First-principles data

r2SCAN predicts that an In atom (bonded to 4 O; to 5 O without the defect; 2.62 Å from the defect) at an O vacancy holding one H (charge -1; as H on metal; the missing O was bonded to 3 In; nearest metals In at 2.0 Å, In at 2.6 Å, In at 2.9 Å, Zn at 3.1 Å and In at 3.6 Å) in low-density a-InGaZnO₄ (ρ = 4.75 g/cm³) (remark: such values missed their lab check, which had only other elements; a learned potential made the glass; metals trap two of the electrons, and in HSE06 such forms are almost never as stable as charge +1) has a ¹¹⁵In NQCC (C_Q) of 505 MHz and an asymmetry parameter of the nuclear quadrupole interaction of 0.25.